First-principles data

| Compound | Case | Functional | Remark | Ea for permeation (highest transition state on the easiest route through the glass vs. the free gas) [eV] | Diffusion activation energy ED (maximum along the most favourable pathway through the glass, measured from the most stable site) [eV] |
|---|---|---|---|---|---|
| amorphous GeS2 | one Cl2 molecule, at one cell's bottleneck, centred 1.91 Å from the nearest atom of the undisturbed glass, closest contact Cl to S 3.06 Å | r2SCAN on r2SCAN+rVV10 geometries | not checked against measurements; a learned potential made the glass; for the intact gas, which may also react with the glass | 1.22 | 1.29 |